Calculations on a Gd(Cd) center in zinc-blende CdTe (sublattice concentration 1/16) with DFT (PBEsol) (remark: doubtful) yield an energy of substitution of -0.89 eV.
With hybrid DFT (HSE06), we obtain for a Li(Ge) center in D019 Fe₃Ge (P6₃/mmc) (sublattice concentration 1/6) an energy of substitution of 0.83 eV.
With hybrid DFT (HSE06), we obtain for a Sb(Ta) center in TaPd₂ (Immm) (sublattice concentration 1/9) (remark: doubtful: it includes the strain energy of another functional's geometry) an energy of substitution of 0.40 eV.
Calculations on a Se(Sb) center in ordered InAs₀.₇₅Sb₀.₂₅ (P1) (sublattice concentration 1/4) with hybrid DFT (HSE06) (remark: doubtful: it includes the strain energy of another functional's geometry) yield an energy of substitution of -0.29 eV.
Calculations on a Bi(Ga) center in wolframite-type GaTaO₄ (sublattice concentration 1/4) with MACE-MPA-0 (machine-learned potential) yield an energy of substitution of 2.26 eV.
With DFT (r2SCAN), we obtain for a Rh(Co) center in inverse Heusler Mn₂CoGa (sublattice concentration 1/8) (remark: doubtful) an energy of substitution of -1.05 eV.
Calculations on a Hg(Zn) center in CaZnF₅ (C2/c) (sublattice concentration 1/4) with AM05 (remark: doubtful: it includes the strain energy of another functional's geometry) yield an energy of substitution of 1.93 eV.
Calculations on S substituting for P in In2GaPAs2 (P1) (1 in 6) with WC (remark: doubtful: it includes the strain energy of another functional's geometry) yield an energy of substitution of -0.18 eV.